Calculations on the recoil ejection of SiHCl2 from the surface of H-passivated Si(110) (initially one H per top-layer Si) with HCl added at a coverage of 2.4 nm⁻² (6.352 eV center-of-mass recoil of SiHCl2 along the outward normal, with its Si atom 1.19 Å below the highest atom and 1 Si-Si bond to the substrate, cell area 1.25 nm², T = 0 K, one trajectory) with r2SCAN molecular dynamics yield a ΔE_pot(t = 145.99 fs) of 4.30 eV and a ΔE_pot(t = 187.79 fs) of 5.43 eV.